VGe3 (#223), -1.5% uniaxial strain along [111]
functional: DFT-PBEsol
D(E) averaged from about 0.2 eV below to about 0.2 eV above EF: 0.557 states/eV per atom
maximum spin magnetic moment on a single atom: 1.302 μB
E(ε) − E(0): -0.243 meV atom⁻¹
uniaxial stress (+ tensile, − compressive): 0.091 GPa

InGaAlAs3 (#156), on the lattice of InGaAlSb3
functional: MACE-MPA-0 (machine-learned potential)
stiffness matrix element C44: 20.31 GPa
Hill-averaged Poisson ratio: 0.086
vL (polycrystal): 3.587 km/s
vt (polycrystal): 2.414 km/s
Debye temperature ΘD from the average sound velocity: 247.6 K

Ag2Ga (#189)
functional: DFT-r2SCAN
D(E) averaged from about 0.2 eV below to about 0.2 eV above EF: 0.279 states/eV per atom

CaMgCuO3 (Imm2), at 4 GPa
functional: DFT-PBEsol
longest Cu bond length in the first coordination shell: 1.943 Å
dilatation ΔV/V: -2.974 %

IrCu3Al8 (C2)
functional: DFT-PBE
formation energy from the elements: -0.30 eV per atom

Ag3Cu3Sn2 (#6)
functional: SevenNet-0 (machine-learned potential)
remark: doubtful: it relaxed to a cell whose proportions differ from the given one's by over 8%
formation energy from the elements: 0.02 eV per atom

Sr6CN2Se (#123)
functional: DFT-r2SCAN
formation energy from the elements: -0.52 eV per atom

PbGeO2S2 (Cmmm)
functional: r²SCAN+rVV10
D(E) averaged from about 0.2 eV below to about 0.2 eV above EF: 0.501 states/eV per atom

PdAl2Sn2 (#164)
functional: PET-OMat-S (machine-learned potential)
Voigt–Reuss–Hill shear modulus: 13.26 GPa
Young's modulus E in the Hill approximation: 37.17 GPa
stiffness matrix element C11: 98.14 GPa
stiffness matrix element C12: 71.11 GPa
stiffness matrix element C13: 45.92 GPa
stiffness matrix element C33: 69.16 GPa

CuSn2ZnO4 (P4/nmm)
functional: r²SCAN+D3(BJ)
atomic volume: 14.3 Å³ per atom

Ta3Co8Al (#12)
functional: PW91
D(E) averaged from about 0.4 eV below to about 0.4 eV above EF: 0.691 states/eV per atom

SnSi4C5 (P3m1)
functional: DFT-PBE
direction-averaged hole mass mh (harmonic mean): 0.600 m_e